First-principles data

Q: What does hybrid DFT (HSE06) give for the (0 1 0) facet of Bi$_2$Co$_2$ScTa in #31 (film thickness 8.6 Å)?
A: The VBM depth below vacuum is 4.29 eV.

Task: estimate the PBEsol+DMFT result for Co$_8$Pt in #139.
Answer: long-time d-shell moment in the paramagnet (maximum over sites) 0.897 Bohr magnetons and largest instantaneous d-shell moment m$_{inst}$ 1.667 Bohr magnetons

Q: What does DFT (r2SCAN) give for a (110)-oriented film of FePd$_2$Zn (with a thickness of about 8 Å)?
A: The workfunction is 4.62 eV.

Task: estimate the HISS result for AlS$_4$SrV in #125.
Answer: volume per atom 24.1 Å³ per atom